* trigonal SiO2 (P3_121, No. 152), alpha-quartz, hydrostatic tensile loading: r²SCAN triaxial modulus 3B (three times the bulk modulus) 113 GPa